Computed values

Compound; Symmetry; Case; Method; Remark; Result
GeSeS; P2_1/c, No. 14; hole transport; HSE06 + SOC; -; "Seebeck coefficient S at T = 600 K and doping concentration 1e+18 cm⁻³ 694 uV/K; Seebeck coefficient S at T = 600 K and doping concentration 1e+19 cm⁻³ 497 uV/K; Seebeck coefficient S at T = 600 K and doping concentration 1e+20 cm⁻³ 313 uV/K; Seebeck coefficient S at T = 600 K and doping concentration 1e+21 cm⁻³ 162 uV/K"
W2MoSe4S2; P3m1, No. 156; electrons as charge carriers; r2SCAN + SOC; The undoped crystal's own electrons and holes change the coefficient by 10 μV/K or more up to 10¹⁸ per cm³ at 600 K and up to 10¹⁹ at 900 K, and the second set's often at heavier doping and lower temperature too. Those values hang on the gap, and on giving electrons and holes the same relaxation time. r2SCAN usually makes a gap too narrow. HSE06 gives these bands a gap of 0.84 eV; "Seebeck coefficient S at T = 600 K and doping concentration 1e+18 cm⁻³ -511 uV/K; Seebeck coefficient S at T = 600 K and doping concentration 1e+19 cm⁻³ -329 uV/K; Seebeck coefficient S at T = 600 K and doping concentration 1e+20 cm⁻³ -137 uV/K; Seebeck coefficient S at T = 600 K and doping concentration 1e+21 cm⁻³ -64 uV/K"
LaBO3; Pnma, No. 62; electrons as charge carriers; r2SCAN + SOC; The electrons are so heavy that they may hop rather than move in bands, which the calculation assumes; "Seebeck coefficient S at T = 600 K and doping concentration 1e+18 cm⁻³ -868 uV/K; Seebeck coefficient S at T = 600 K and doping concentration 1e+19 cm⁻³ -670 uV/K; Seebeck coefficient S at T = 600 K and doping concentration 1e+20 cm⁻³ -471 uV/K; Seebeck coefficient S at T = 600 K and doping concentration 1e+21 cm⁻³ -273 uV/K"
SrO2; C2/c, No. 15; electrons as charge carriers; HSE06 + SOC; -; "Seebeck coefficient S at T = 600 K and doping concentration 1e+18 cm⁻³ -658 uV/K; Seebeck coefficient S at T = 600 K and doping concentration 1e+19 cm⁻³ -460 uV/K; Seebeck coefficient S at T = 600 K and doping concentration 1e+20 cm⁻³ -264 uV/K; Seebeck coefficient S at T = 600 K and doping concentration 1e+21 cm⁻³ -98 uV/K"
RbTmS2; R-3m, No. 166; electrons as charge carriers; r2SCAN + SOC; -; "Seebeck coefficient S at T = 600 K and doping concentration 1e+18 cm⁻³ -619 uV/K; Seebeck coefficient S at T = 600 K and doping concentration 1e+19 cm⁻³ -421 uV/K; Seebeck coefficient S at T = 600 K and doping concentration 1e+20 cm⁻³ -229 uV/K; Seebeck coefficient S at T = 600 K and doping concentration 1e+21 cm⁻³ -79 uV/K"
Rb2CrO4; Pnma, No. 62; hole transport; HSE06 + SOC; The holes are so heavy that they may hop rather than move in bands, which the calculation assumes; "Seebeck coefficient S at T = 600 K and doping concentration 1e+18 cm⁻³ 848 uV/K; Seebeck coefficient S at T = 600 K and doping concentration 1e+19 cm⁻³ 649 uV/K; Seebeck coefficient S at T = 600 K and doping concentration 1e+20 cm⁻³ 451 uV/K; Seebeck coefficient S at T = 600 K and doping concentration 1e+21 cm⁻³ 253 uV/K"
ScNbS4; C2/m, No. 12; hole transport; r2SCAN + SOC; The undoped crystal's own electrons and holes change the coefficient by 10 μV/K or more up to 10²⁰ per cm³ at 300 K, up to 10²⁰ at 600 K and up to 10²⁰ at 900 K, and the second set's often at heavier doping and lower temperature too. Those values, of which some even have their sign reversed, hang on the gap, and on giving electrons and holes the same relaxation time. r2SCAN usually makes a gap too narrow. HSE06 gives these bands a gap of 0.32 eV; "Seebeck coefficient S at T = 600 K and doping concentration 1e+18 cm⁻³ -22 uV/K; Seebeck coefficient S at T = 600 K and doping concentration 1e+19 cm⁻³ -12 uV/K; Seebeck coefficient S at T = 600 K and doping concentration 1e+20 cm⁻³ 78 uV/K; Seebeck coefficient S at T = 600 K and doping concentration 1e+21 cm⁻³ 91 uV/K"
Ba3Te4O11; P-1; holes; HSE06 + SOC; The holes are so heavy that they may hop rather than move in bands, which the calculation assumes; "Seebeck coefficient S at T = 600 K and doping concentration 1e+18 cm⁻³ 757 uV/K; Seebeck coefficient S at T = 600 K and doping concentration 1e+19 cm⁻³ 559 uV/K; Seebeck coefficient S at T = 600 K and doping concentration 1e+20 cm⁻³ 360 uV/K; Seebeck coefficient S at T = 600 K and doping concentration 1e+21 cm⁻³ 158 uV/K"
SrBi2Ta2O9; Cmc2_1, No. 36; hole transport; HSE06 + SOC; -; "Seebeck coefficient S at T = 600 K and doping concentration 1e+18 cm⁻³ 808 uV/K; Seebeck coefficient S at T = 600 K and doping concentration 1e+19 cm⁻³ 610 uV/K; Seebeck coefficient S at T = 600 K and doping concentration 1e+20 cm⁻³ 412 uV/K; Seebeck coefficient S at T = 600 K and doping concentration 1e+21 cm⁻³ 217 uV/K"
YCuOS; P4/nmm, No. 129; electrons as charge carriers; HSE06 + SOC; -; "Seebeck coefficient S at T = 600 K and doping concentration 1e+18 cm⁻³ -461 uV/K; Seebeck coefficient S at T = 600 K and doping concentration 1e+19 cm⁻³ -268 uV/K; Seebeck coefficient S at T = 600 K and doping concentration 1e+20 cm⁻³ -109 uV/K"
ordered Sn0.25Ge0.75O2; Immm, No. 71; electrons as charge carriers; r2SCAN + SOC; -; "Seebeck coefficient S at T = 600 K and doping concentration 1e+18 cm⁻³ -404 uV/K; Seebeck coefficient S at T = 600 K and doping concentration 1e+19 cm⁻³ -214 uV/K; Seebeck coefficient S at T = 600 K and doping concentration 1e+20 cm⁻³ -71 uV/K"
half-Heusler ScPtSb; F-43m; holes; HSE06 + SOC; -; "Seebeck coefficient S at T = 600 K and doping concentration 1e+18 cm⁻³ 502 uV/K; Seebeck coefficient S at T = 600 K and doping concentration 1e+19 cm⁻³ 308 uV/K; Seebeck coefficient S at T = 600 K and doping concentration 1e+20 cm⁻³ 137 uV/K"
Zn2(HPO3)2·5H2O; P-1; electrons; r2SCAN + SOC; -; "Seebeck coefficient S at T = 600 K and doping concentration 1e+18 cm⁻³ -600 uV/K; Seebeck coefficient S at T = 600 K and doping concentration 1e+19 cm⁻³ -402 uV/K; Seebeck coefficient S at T = 600 K and doping concentration 1e+20 cm⁻³ -213 uV/K; Seebeck coefficient S at T = 600 K and doping concentration 1e+21 cm⁻³ -56 uV/K"
CuGa3P2Se2; P-4m2, No. 115; hole transport; r2SCAN + SOC; The undoped crystal's own electrons and holes change the coefficient by 10 μV/K or more up to 10¹⁹ per cm³ at 900 K, and the second set's often at heavier doping and lower temperature too. Those values hang on the gap, and on giving electrons and holes the same relaxation time. r2SCAN usually makes a gap too narrow. HSE06 gives these bands a gap of 1.53 eV; "Seebeck coefficient S at T = 600 K and doping concentration 1e+18 cm⁻³ 683 uV/K; Seebeck coefficient S at T = 600 K and doping concentration 1e+19 cm⁻³ 486 uV/K; Seebeck coefficient S at T = 600 K and doping concentration 1e+20 cm⁻³ 295 uV/K; Seebeck coefficient S at T = 600 K and doping concentration 1e+21 cm⁻³ 132 uV/K"
YBi(BO3)2; R-3, No. 148; electrons as charge carriers; HSE06 + SOC; -; "Seebeck coefficient S at T = 600 K and doping concentration 1e+18 cm⁻³ -748 uV/K; Seebeck coefficient S at T = 600 K and doping concentration 1e+19 cm⁻³ -549 uV/K; Seebeck coefficient S at T = 600 K and doping concentration 1e+20 cm⁻³ -352 uV/K; Seebeck coefficient S at T = 600 K and doping concentration 1e+21 cm⁻³ -162 uV/K"
3C-AlN; -; hole transport; HSE06 + SOC; -; "Seebeck coefficient S at T = 600 K and doping concentration 1e+18 cm⁻³ 811 uV/K; Seebeck coefficient S at T = 600 K and doping concentration 1e+19 cm⁻³ 613 uV/K; Seebeck coefficient S at T = 600 K and doping concentration 1e+20 cm⁻³ 415 uV/K; Seebeck coefficient S at T = 600 K and doping concentration 1e+21 cm⁻³ 221 uV/K"
BiCuOS; P4/nmm, No. 129; hole transport; r2SCAN + SOC; The undoped crystal's own electrons and holes change the coefficient by 10 μV/K or more up to 10¹⁹ per cm³ at 600 K and up to 10²⁰ at 900 K, and the second set's often at heavier doping and lower temperature too. Those values, of which some even have their sign reversed, hang on the gap, and on giving electrons and holes the same relaxation time. r2SCAN usually makes a gap too narrow. HSE06 gives these bands a gap of 0.97 eV; "Seebeck coefficient S at T = 600 K and doping concentration 1e+18 cm⁻³ -124 uV/K; Seebeck coefficient S at T = 600 K and doping concentration 1e+19 cm⁻³ 336 uV/K; Seebeck coefficient S at T = 600 K and doping concentration 1e+20 cm⁻³ 356 uV/K; Seebeck coefficient S at T = 600 K and doping concentration 1e+21 cm⁻³ 173 uV/K"
Pd(NO3)2; P2_1/c, No. 14; electrons as charge carriers; r2SCAN + SOC; The electrons are so heavy that they may hop rather than move in bands, which the calculation assumes; "Seebeck coefficient S at T = 600 K and doping concentration 1e+18 cm⁻³ -836 uV/K; Seebeck coefficient S at T = 600 K and doping concentration 1e+19 cm⁻³ -637 uV/K; Seebeck coefficient S at T = 600 K and doping concentration 1e+20 cm⁻³ -438 uV/K; Seebeck coefficient S at T = 600 K and doping concentration 1e+21 cm⁻³ -238 uV/K"
Cu2MoO4; Fddd, No. 70; hole transport; r2SCAN + SOC; -; "Seebeck coefficient S at T = 600 K and doping concentration 1e+18 cm⁻³ 646 uV/K; Seebeck coefficient S at T = 600 K and doping concentration 1e+19 cm⁻³ 448 uV/K; Seebeck coefficient S at T = 600 K and doping concentration 1e+20 cm⁻³ 254 uV/K; Seebeck coefficient S at T = 600 K and doping concentration 1e+21 cm⁻³ 90 uV/K"
Cu2MoS4; P-42m, No. 111; hole transport; r2SCAN + SOC; The undoped crystal's own electrons and holes change the coefficient by 10 μV/K or more up to 10¹⁸ per cm³ at 900 K, and the second set's often at heavier doping and lower temperature too. Those values hang on the gap, and on giving electrons and holes the same relaxation time. r2SCAN usually makes a gap too narrow. HSE06 gives these bands a gap of 1.82 eV; "Seebeck coefficient S at T = 600 K and doping concentration 1e+18 cm⁻³ 716 uV/K; Seebeck coefficient S at T = 600 K and doping concentration 1e+19 cm⁻³ 518 uV/K; Seebeck coefficient S at T = 600 K and doping concentration 1e+20 cm⁻³ 324 uV/K; Seebeck coefficient S at T = 600 K and doping concentration 1e+21 cm⁻³ 149 uV/K"
Ba2V2O7; P-1; electrons; r2SCAN + SOC; The electrons are so heavy that they may hop rather than move in bands, which the calculation assumes; "Seebeck coefficient S at T = 600 K and doping concentration 1e+18 cm⁻³ -797 uV/K; Seebeck coefficient S at T = 600 K and doping concentration 1e+19 cm⁻³ -598 uV/K; Seebeck coefficient S at T = 600 K and doping concentration 1e+20 cm⁻³ -400 uV/K; Seebeck coefficient S at T = 600 K and doping concentration 1e+21 cm⁻³ -202 uV/K"
HfZr2Pt4Sb4; I-42m, No. 121; electrons as charge carriers; r2SCAN + SOC; The undoped crystal's own electrons and holes change the coefficient by 10 μV/K or more up to 10¹⁸ per cm³ at 900 K, and the second set's often at heavier doping and lower temperature too. Those values hang on the gap, and on giving electrons and holes the same relaxation time. HSE06 gives these bands a gap of 1.15 eV; "Seebeck coefficient S at T = 600 K and doping concentration 1e+18 cm⁻³ -500 uV/K; Seebeck coefficient S at T = 600 K and doping concentration 1e+19 cm⁻³ -309 uV/K; Seebeck coefficient S at T = 600 K and doping concentration 1e+20 cm⁻³ -164 uV/K; Seebeck coefficient S at T = 600 K and doping concentration 1e+21 cm⁻³ -97 uV/K"
AgZnGaS3; Cm, No. 8; electrons as charge carriers; r2SCAN + SOC; -; "Seebeck coefficient S at T = 600 K and doping concentration 1e+18 cm⁻³ -377 uV/K; Seebeck coefficient S at T = 600 K and doping concentration 1e+19 cm⁻³ -190 uV/K; Seebeck coefficient S at T = 600 K and doping concentration 1e+20 cm⁻³ -63 uV/K"
Sr6BiAl(BO3)6; R-3, No. 148; electrons as charge carriers; HSE06 + SOC; The electrons are so heavy that they may hop rather than move in bands, which the calculation assumes; "Seebeck coefficient S at T = 600 K and doping concentration 1e+18 cm⁻³ -731 uV/K; Seebeck coefficient S at T = 600 K and doping concentration 1e+19 cm⁻³ -532 uV/K; Seebeck coefficient S at T = 600 K and doping concentration 1e+20 cm⁻³ -332 uV/K; Seebeck coefficient S at T = 600 K and doping concentration 1e+21 cm⁻³ -118 uV/K"
BiScV2O8; P-3m1; electrons; HSE06 + SOC; -; "Seebeck coefficient S at T = 600 K and doping concentration 1e+18 cm⁻³ -698 uV/K; Seebeck coefficient S at T = 600 K and doping concentration 1e+19 cm⁻³ -499 uV/K; Seebeck coefficient S at T = 600 K and doping concentration 1e+20 cm⁻³ -302 uV/K; Seebeck coefficient S at T = 600 K and doping concentration 1e+21 cm⁻³ -109 uV/K"
K2(HCO3)F·H2O; P2_1/m, No. 11; electrons as charge carriers; HSE06 + SOC; -; "Seebeck coefficient S at T = 600 K and doping concentration 1e+18 cm⁻³ -518 uV/K; Seebeck coefficient S at T = 600 K and doping concentration 1e+19 cm⁻³ -322 uV/K; Seebeck coefficient S at T = 600 K and doping concentration 1e+20 cm⁻³ -143 uV/K"
LiN3; C2/m, No. 12; hole transport; r2SCAN + SOC; -; "Seebeck coefficient S at T = 600 K and doping concentration 1e+18 cm⁻³ 748 uV/K; Seebeck coefficient S at T = 600 K and doping concentration 1e+19 cm⁻³ 550 uV/K; Seebeck coefficient S at T = 600 K and doping concentration 1e+20 cm⁻³ 354 uV/K; Seebeck coefficient S at T = 600 K and doping concentration 1e+21 cm⁻³ 181 uV/K"
BeSiSb2; I-42d; electrons; HSE06 + SOC; -; "Seebeck coefficient S at T = 600 K and doping concentration 1e+18 cm⁻³ -524 uV/K; Seebeck coefficient S at T = 600 K and doping concentration 1e+19 cm⁻³ -331 uV/K; Seebeck coefficient S at T = 600 K and doping concentration 1e+20 cm⁻³ -161 uV/K; Seebeck coefficient S at T = 600 K and doping concentration 1e+21 cm⁻³ -68 uV/K"
AgBO2; C2/c, No. 15; hole transport; r2SCAN + SOC; -; "Seebeck coefficient S at T = 600 K and doping concentration 1e+18 cm⁻³ 752 uV/K; Seebeck coefficient S at T = 600 K and doping concentration 1e+19 cm⁻³ 554 uV/K; Seebeck coefficient S at T = 600 K and doping concentration 1e+20 cm⁻³ 357 uV/K; Seebeck coefficient S at T = 600 K and doping concentration 1e+21 cm⁻³ 174 uV/K"
BaHgS2; Pmc21; holes; HSE06 + SOC; -; "Seebeck coefficient S at T = 600 K and doping concentration 1e+18 cm⁻³ 662 uV/K; Seebeck coefficient S at T = 600 K and doping concentration 1e+19 cm⁻³ 464 uV/K; Seebeck coefficient S at T = 600 K and doping concentration 1e+20 cm⁻³ 272 uV/K; Seebeck coefficient S at T = 600 K and doping concentration 1e+21 cm⁻³ 109 uV/K"
SrTiSi2O7; Cmcm; holes; r2SCAN + SOC; -; "Seebeck coefficient S at T = 600 K and doping concentration 1e+18 cm⁻³ 718 uV/K; Seebeck coefficient S at T = 600 K and doping concentration 1e+19 cm⁻³ 520 uV/K; Seebeck coefficient S at T = 600 K and doping concentration 1e+20 cm⁻³ 321 uV/K; Seebeck coefficient S at T = 600 K and doping concentration 1e+21 cm⁻³ 125 uV/K"
Rb3Cd2Cl7; I4/mmm; holes; r2SCAN + SOC; -; "Seebeck coefficient S at T = 600 K and doping concentration 1e+18 cm⁻³ 761 uV/K; Seebeck coefficient S at T = 600 K and doping concentration 1e+19 cm⁻³ 563 uV/K; Seebeck coefficient S at T = 600 K and doping concentration 1e+20 cm⁻³ 364 uV/K; Seebeck coefficient S at T = 600 K and doping concentration 1e+21 cm⁻³ 157 uV/K"